Computed values

a-InZnO (In:Zn = 2:1), O atom (bonded to 2 In and 2 Zn; 2.72 Å from the defect) at interstitial H (charge -1; as H on metal; nearest metals Zn at 1.9 Å, In at 2.0 Å, Zn at 2.1 Å, Zn at 2.8 Å and In at 3.3 Å) | LAK on r2SCAN geometries (remark: such values missed their lab check; a learned potential made the glass; usually not the lowest form at this charge; the sign means little, as η is near 1) | oxygen-17 quadrupolar coupling C_Q: 2.32 MHz
interstitial S atom in the subsurface layers of the Si/Ti-terminated TiSi(210) slab, axes b < c < a, 1.0 S atoms/nm², most stable site up to 2.15 Å deep | rev-vdW-DF2 (remark: metastable, as a structure with a displaced host atom lies over 1 eV lower) | maximal displacement magnitude among host atoms: 0.47 Å | energy penalty for host lattice deformation: 1.75 eV